compound & space group & theory & result \\
\hline
HfCu$_{2}$Ca$_{2}$S$_{5}$ & C2/m & PBE0 & formation energy -1.55 eV atom⁻¹ \\
HfH$_{2}$S & P$\bar{3}$m1 & HSE & theoretical bandgap energy 1.57 eV \\
Ag$_{3}$Se$_{4}$Cl & R3m & HSEsol, of the electrons alone, at long wavelengths & birefringence 0.349; RI 2.481 \\
Sr$_{3}$As$_{4}$ & Fdd2 & Boltzmann equation in r2SCAN & off-diagonal fraction κ$_{OD}$/κ$_{L}$ at 300 K (BTE, r2SCAN) 9.06 %; ratio of maximum to minimum directional lattice thermal conductivity at 300 K from the Boltzmann transport equation with the r2SCAN functional 1.12; lowest principal lattice thermal conductivity at 300 K from the phonon Boltzmann equation with r2SCAN force constants 1.55 W m-1 K-1; mean relative spectral width of the phonon modes at 300 K from Boltzmann transport theory at the r²SCAN level 1.72 %; orientation-averaged phonon thermal conductivity at 300 K from r²SCAN Boltzmann transport calculations 1.63 W m-1 K-1; r2SCAN orientationally averaged lattice thermal conductivity κ$_{lat}$ for 50 nm grains at 300 K 1 W m-1 K-1 \\